Calculated properties

Task: estimate the r²SCAN+SOC result for Ru_Ir^{×} in orthorhombic WMoRu4Ir2 (Amm2, #38) (32-atom cell, from the pure elements) (remark: doubtful: it includes the strain energy of another functional's geometry).
Answer: defect formation energy 0.6 eV